Calculated properties

| crystal | system | method | remark | ⁷¹Ga QCC (C_Q) [MHz] | asymmetry parameter of the nuclear quadrupole interaction |
|---|---|---|---|---|---|
| amorphous gallium-zinc oxide (2:1 Ga:Zn) | Ga atom (bonded to 4 O; 4.00 Å from the defect) at interstitial H (charge -1; as H on metal; nearest metals Zn at 1.6 Å, Ga at 1.9 Å, Ga at 2.9 Å, Ga at 2.9 Å and Ga at 3.0 Å) | DFT (r2SCAN) | such values missed their lab check; a learned potential made the glass; usually not the lowest form at this charge | 20.5 | 0.26 |
| In-Ga-Zn oxide (amorphous, 2:1:3 metal atomic ratio) | Ga atom (bonded to 4 O; 3.43 Å from the defect) at interstitial H (charge -1; as H on metal; nearest metals Ga at 1.6 Å, Zn at 1.9 Å, Zn at 3.1 Å, In at 3.2 Å and In at 3.3 Å) | DFT (r2SCAN) | such values missed their lab check; a learned potential made the glass; usually not the lowest form at this charge; includes a lasting rearrangement of the glass | 7.8 | 0.41 |